Calculated properties

With HSEsol, we obtain for TiZnGe [P-6m2, #187] (remark: without LO-TO splitting) a highest Γ-point phonon frequency of 249 cm-1.

With PET-OMAD-S (machine-learned potential), we obtain for ordered MgSe0.5Te0.5 [P3m1, #156] (at 6 GPa) (remark: without LO-TO splitting) a highest Γ-point phonon frequency of 334 cm-1.